Simulation summary

SOGGA11 predicts that RhMn3Se8 [P-3m1] (remark: doubtful: it includes the strain energy of another functional's geometry) has a formation energy of -0.35 eV/atom.
DFT (PBEsol) predicts that PbZrO3 [R-3c] has a formation energy of -2.54 eV/atom.
TM predicts that two-layer pseudowollastonite (monocalcium silicate) (remark: doubtful: it includes the strain energy of another functional's geometry) has a formation energy of -3.10 eV/atom. When it is measured, the formation enthalpy is -1631 kJ/mol, or -3.3802 eV/atom (α-wollastonite, 298 K, α denotes the high-temperature form).
r2SCAN meta-GGA gives Ag3CuIn4Te8 [#160] a formation energy of -0.31 eV/atom.